Simulation summary

Calculations on C1 O2 Sn2 (space group I-4m2) with GW (G0W0@PBE) yield a calculated band gap of 0.69 eV.
With rSCAN, we obtain for fluorite-type AuIn2 a DOS within ~0.2 eV of E_F of 0.327 states/eV per atom and an average Fermi velocity of 12.09 10⁵ m/s.
Calculations on calcite-type VBO3 (ferromagnetic order) with vdW-DF-C09 yield a DOS within ~0.2 eV of E_F of 0.403 states/eV per atom, a spin polarisation near the Fermi level of 100 % and a maximum atom-resolved spin moment of 1.893 μB.
Calculations on Cl4 I2 Li3 Na3 (space group P2/m) (-3% biaxial strain parallel to (100)) with DFT (PBEsol) yield a lattice constant a of 7.086 angstrom, a lattice parameter b of 3.876 angstrom, a lattice constant c of 9.401 angstrom, a crystallographic density D_x of 3.122 g/cm³, a mean nearest-neighbour distance of 2.698 angstrom and a shortest Cl–neighbor distance in the first coordination shell of 2.588 angstrom.
Calculations on S5 V2 (space group Cmmm) (P2/m before relaxation) with DFT-LDA yield a DOS within ~0.2 eV of E_F of 0.584 states/eV per atom, a spin polarisation near the Fermi level of 13.47 %, a maximum atom-resolved spin moment of 0.545 μB and an energy relative to the Cmmm phase of -0.02 meV per atom.
With DFT (PBE), we obtain for CaSrTi2O6 (space group P4mm) (remark: without LO-TO splitting) a highest-frequency Γ mode without LO–TO splitting of 802 cm⁻¹.
With HSEsol, we obtain for Ba2ZrTiO6 (space group P4/mmm) (-3% uniaxial strain along [110]) a calculated E_g (direct) of 3.788 eV.
Calculations on AgTe3 (space group Im-3m) with r2SCAN meta-GGA (remark: doubtful) yield a DOS within ~0.2 eV of E_F of 0.392 states/eV per atom and an average Fermi velocity of 8.483 10⁵ m/s.
Calculations on Mg4 O8 Si1 W1 (space group P3m1) with r2SCAN meta-GGA yield a DOS within ~0.4 eV of E_F of 0.401 states/eV per atom.
With DFT (PBE), we obtain for Al1 As2 Ga2 N1 (space group Imm2) a volume of 18.6 Å3/atom.
As measured, RbBr (NaCl structure, Fm-3m) has a band gap of 7.2 eV. Calculations on CsCl-type RbBr (space group Pm-3m) with DFT (PBE) yield a calculated band gap of 4.22 eV.
With DFT (PBEsol), we obtain for Co1 Cr4 Fe1 S8 (space group F-43m) (remark: not the ground state; doubtful) a net spin moment of 0.84 μB per atom.